Calculated properties

Rh5IrS8 (F-43m) was studied in r2SCAN, where its elastic constant (C11) equals 177 GPa, its elastic constant (C12) equals 139 GPa and its elastic constant (C44) equals 32.4 GPa.
MnFeO4 (P2/c) was studied in r²SCAN+U, where its elastic constant (C44) equals 96.4 GPa, its elastic constant (C55) equals 100 GPa, its elastic constant (C66) equals 115 GPa, its elastic constant (C15) equals 15.7 GPa, its elastic constant (C25) equals 19.7 GPa and its elastic constant (C35) equals -19.9 GPa.
Within r²SCAN+rVV10, ZnGa2Te2Se2 (P1) is found to have an elastic constant (C11) of 60.4 GPa, an elastic constant (C12) of 29.4 GPa, an elastic constant (C13) of 33.2 GPa, an elastic constant (C22) of 62.3 GPa, an elastic constant (C23) of 32.1 GPa and an elastic constant (C33) of 65.6 GPa.
Within r2SCAN, YZnAl2 (Cmcm) is found to have an elastic constant (C44) of 36.0 GPa, an elastic constant (C55) of 73.6 GPa and an elastic constant (C66) of 62.2 GPa.
SrPtGa3 (Cmcm) was studied in r2SCAN, where its elastic constant (C44) equals 42.2 GPa, its elastic constant (C55) equals 64.1 GPa and its elastic constant (C66) equals 41.4 GPa.
Within r²SCAN+rVV10, Tl2PuO2Cl4 (C2/m) is found to have an elastic constant (C11) of 32.5 GPa, an elastic constant (C12) of 17.6 GPa, an elastic constant (C13) of 13.9 GPa, an elastic constant (C22) of 42.5 GPa, an elastic constant (C23) of 21.0 GPa and an elastic constant (C33) of 35.9 GPa.
Pt8Zn (I4/mmm) was studied in r2SCAN, where its elastic constant (C11) equals 375 GPa, its elastic constant (C12) equals 177 GPa, its elastic constant (C13) equals 221 GPa, its elastic constant (C33) equals 331 GPa, its elastic constant (C44) equals 97.0 GPa and its elastic constant (C66) equals 58.5 GPa.
Within r2SCAN, In2S3 (C2/m) is found to have an elastic constant (C44) of 22.3 GPa, an elastic constant (C55) of 29.9 GPa, an elastic constant (C66) of 32.0 GPa, an elastic constant (C15) of 1.1 GPa, an elastic constant (C25) of -0.5 GPa and an elastic constant (C35) of -3.1 GPa.
Zr3Rh4 (R-3) was studied in r2SCAN, where its elastic constant (C11) equals 248 GPa, its elastic constant (C12) equals 156 GPa, its elastic constant (C13) equals 135 GPa, its elastic constant (C33) equals 276 GPa, its elastic constant (C44) equals 7.9 GPa and its elastic constant (C14) equals -1.1 GPa.
Within r2SCAN, YTi4N6 (Cmcm) is found to have an elastic constant (C11) of 528 GPa, an elastic constant (C12) of 127 GPa, an elastic constant (C13) of 137 GPa, an elastic constant (C22) of 465 GPa, an elastic constant (C23) of 138 GPa and an elastic constant (C33) of 368 GPa.
BaTiOF4 (Pbcm) was studied in r2SCAN, where its elastic constant (C11) equals 61.8 GPa, its elastic constant (C12) equals 45.3 GPa, its elastic constant (C13) equals 43.8 GPa, its elastic constant (C22) equals 138 GPa, its elastic constant (C23) equals 38.1 GPa and its elastic constant (C33) equals 130 GPa.
Within r2SCAN, YbMgSn (P-62m) is found to have an elastic constant (C11) of 91.8 GPa, an elastic constant (C12) of 21.0 GPa, an elastic constant (C13) of 29.8 GPa, an elastic constant (C33) of 93.4 GPa and an elastic constant (C44) of 44.3 GPa.